Simulation summary

formula  space group  system  expt.  theory  remark  highest phonon wavenumber at q = 0 (without LO–TO splitting) [cm⁻¹]
Cr2WNb  #225  -  -  PBEsol  without LO-TO splitting  288
Fe2Co3Pt2Ni  Pmm2  -  -  MACE-MPA-0 (machine-learned potential)  without LO-TO splitting  265
Pb3ZnS2Se2  P3m1  -  -  PBEsol  without LO-TO splitting  269
YPd4Cu2Ga  R-3m  -  -  PET-OMAD-S (machine-learned potential)  without LO-TO splitting  253
Ga3SbN2As2  #6  -  -  MACE-MPA-0 (machine-learned potential)  without LO-TO splitting  476
ZrLa2N2Se2  #139  -  -  PBEsol  without LO-TO splitting  540
C14H12N2S4  #2  -  -  rVV10  without LO-TO splitting  3140
BiMoTi2Zr4  #38  -  -  PBEsol  without LO-TO splitting  231
BiSnK  #186  -  -  PET-MAD-S 1.6 (machine-learned potential)  without LO-TO splitting  142
ordered Sc0.6In0.2Al0.2N  #160  -  -  PBEsol  without LO-TO splitting  678
PdBaSe3  #194  -  -  MACE-MPA-0 (machine-learned potential)  without LO-TO splitting  206
titania  #194  6 GPa  TiO2 (rutile, P42/mnm) at ambient pressure: highest zone-centre phonon = 826 cm⁻¹ (Raman-active B2g mode)  PBEsol  without LO-TO splitting  1090
IrRuTaMg  #216  -  -  MACE-MPA-0 (machine-learned potential)  without LO-TO splitting  330
Bi4SnS4  C2/m  -  -  PET-OMat-S (machine-learned potential)  without LO-TO splitting  235
AuMgSb  #216  -1% isotropic strain within the (001) plane  -  PBEsol  without LO-TO splitting  205
OsO2F4  #169  -  -  HSE06+D3(BJ)  without LO-TO splitting  1073